Calculated properties

atomic I adsorbed on Ni/Si-terminated NiSi(111) precovered with 1.9 (Cp) per nm², 1.54 nm² of surface per periodic cell
functional: rev-vdW-DF2
shortest I-Si distance (adsorbate I, surface Si): 2.56 Å